Formula & Symmetry & Case & Functional & Remark & Result \\
\hline
diamond-cubic Ge & - & $\mathrm{Ag_{Ge}}$, expt. lattice, Q = -3 & r2SCAN & such values missed their lab check; one k-point can split like atoms by about 0.3 eV & initial-state ΔE$_{B}$(Ge 2p) w.r.t. perfect crystal (avg. of 3 atoms at r = 2.4 Å from defect center, lower-valued of 2 site types at this r) -1.41 eV; initial-state chemical shift of the germanium 2p binding energy, referenced to the perfect lattice, for the atom with the higher value of 2 distinct kinds lying 2.4 Å from the centre of the defect -1.32 eV; initial-state contribution to the Ge 2p XPS binding-energy shift from the pristine crystal, averaged over 11 atoms 4.0 Å from the defect centre -0.71 eV \\
HfSi$_{2}$ & Cmcm, No. 63 & $\mathrm{Cl_{Si}}$, 4c Si position, closest atom Si at 2.58 Å & LAK + defect scattering theory & not checked against measurements & orientationally averaged specific residual resistivity (dilute limit) 48.0 μΩ cm per at.% \\
a free-standing (001) film of 6 cation layers cut from polar orthorhombic (Pca21) Hf0.5Zr0.5O2 & - & polar axis c, Hf and Zr in alternate planes, with 2 × (O replaced by NH) on each face per 26 Å² cell, faces named by its polarization as cut & LDA on r²SCAN+rVV10 geometries & not checked against measurements & ΔE$_{bulk}$ of the parent phase relative to the m-phase (P21/c) 43.9 meV per cation \\
a-HfO$_{2}$ with 6.7 OH groups per nm² after chemisorption of Ru(DMBD)(CO)$_{3}$ as Ru(DMBD)(CO)$_{2}$* with loss of CO & - & H2 adsorbed, cell footprint 1.19 nm², gas pressure set to 10 Pa & transition-state theory on rev-vdW-DF2//r²SCAN+rVV10 & not checked against measurements; one patch of a glass that a learned potential made; the precursor's own reaction is doubtful & log₁₀ of the equilibrium fractional surface coverage of the undissociated molecule at 250 °C, reactions excluded -7.9 \\
rhenium occupying one tungsten site in a single layer of 2H-WSe$_{2}$ in vacuum with both in-plane lattice constants expanded by 4% & - & - & HSE06 & depends on the cell's size; a hybrid suits the metal reservoir poorly; not checked against measurements & defect formation energy in the neutral charge state, with chemical potentials set by hcp Re and bcc W 1.34 eV \\
Cl in place of one Si atom in the top plane of the Ru/Si-terminated CsCl-type RuSi(110) surface & - & Cl relaxes off the site & BEEF-vdW on rescaled rev-vdW-DF2 geometries & the same calculation in rev-vdW-DF2 missed its lab check on pure metals & substitution energy ΔE$_{sub}$ (Cl source: HCl gas minus 0.5 H$_{2}$, Si sink: solid Si) 0.63 eV; segregation energy E$_{seg}$ with respect to the same type of site at a depth of 4.2 Å (negative if this site is favoured) -4.46 eV \\
gas-phase dissociative electron attachment e⁻ + RhCp(CO)(py) → Rh(CO)(py) + Cp⁻ & - & py: pyridine & ωB97M-V//ωB97X-D3(BJ) & not checked against measurements & thermodynamic energy threshold E$_{thr}$ at 0 K 1.19 eV \\
amorphous-phase InGaZnO$_{4}$ & - & In atom (neighbours O at 2.13, 2.14, 2.19, 2.27, 2.30 and 2.34 Å; nearest metal Zn at 3.09 Å; 4.17 Å from the defect) at interstitial H (charge 0; as H on metal; nearest metals Zn at 1.6 Å, In at 2.0 Å, Zn at 2.5 Å, Zn at 2.7 Å and Ga at 3.0 Å) & r2SCAN & a learned potential made the glass; the structure isn't a minimum in HSE06; this method's Ga and In couplings were 30 to 70% too small in two measured radicals; the isotropic part lacks core polarization; this form is never the stable one in HSE06 & ¹¹⁵In Fermi contact hyperfine coupling -20.6 MHz; principal hyperfine parameter A$_{ii}$ of ¹¹⁵In (smallest in magnitude) -19.4 MHz; principal ¹¹⁵In hyperfine coupling constant of intermediate magnitude -20.8 MHz; ¹¹⁵In A-tensor principal value (largest by absolute value) -21.7 MHz \\